Simulation summary

Calculations on a (1 1 0)-oriented surface of Br6Cs2Tc (Fm-3m) (11.1 Å film) with r²SCAN yield an E_surf of 0.1 J/m2.